Computed values

Task: estimate the LDA + Kubo-Greenwood on PBEsol geometries result for a random distribution of interstitial oxygen in cubic Ta in #229 (3.0 per 100 lattice sites, atoms at rest, averaged over directions) (remark: not checked against measurements).
Answer: electrical resistivity in the T → 0 limit 13.8 μΩ cm and specific residual resistivity of the defects ρ0/c 4.6 μΩ cm per % of sites

Q: What does PBE0-D3(BJ)//ωB97X-D3(BJ) give for a gas-phase ligand-exchange intermediate (reactants TiI4 + TiCl4, products TiClI3 + TiCl3I) (singlet, with both the old and the new bonds) (remark: not checked against measurements)?
A: The ΔH(298 K) relative to separated reactants is 13.8 kJ/mol.